- CsRuCl₆ (space group R-3m): r²SCAN+rVV10 electron effective mass 42.00 m_e
- Hf₂Mn₄Ga₃C₃ (space group C2/c): DFT (r2SCAN) plasma frequency 2.24 eV, rms Fermi velocity 2.61 ×10⁵ m/s, resistivity times mean free path 27.4 ×10⁻¹⁶ Ω m², lowest plasma frequency 2.09 eV, highest plasma frequency 2.51 eV, resistivity times mean free path along best axis 22.0 ×10⁻¹⁶ Ω m²